When cristobalite-type BAsO4 (-0.75% biaxial strain in the (110) plane) is calculated with PBEsol (remark: without LO-TO splitting), the highest optical phonon frequency at Γ is 941 cm⁻¹.

When trigonal Ni2In3 (space group No. 164) (at 3 GPa) is calculated with PBE, the D(E) averaged from about 0.2 eV below to about 0.2 eV above EF is 0.316 states/eV per atom.

We ran PBEsol on tetragonal IrAgRuAl9 (space group No. 99) and found that its mean atomic volume is 14.9 Å^3/atom.

We ran PET-OMat-S+D3(BJ) (machine-learned potential) on In8Te3Se3S2 (space group P3m1) and found that its formation enthalpy is -0.41 eV atom⁻¹.

When Ti2CrSi6 (space group C222) is calculated with WC, the mean atomic volume is 13.2 Å^3/atom.

We ran HSE06 on rhombohedral Li2SbNbO6 (space group No. 148) and found that its calculated energy band gap is 4.39 eV.

We ran PBE on BaBiO3 (space group Pm-3m) (started as R32) and found that its D(E) averaged from about 0.2 eV below to about 0.2 eV above EF is 0.172 states/eV per atom and its energy difference ΔE with respect to the Fm-3m phase is 0.89 meV/atom.

When CoAg (space group P3m1) (-0.5% biaxial strain in the (0001) plane) is calculated with optB88-vdW, the calculated energy band gap is 0.00 eV.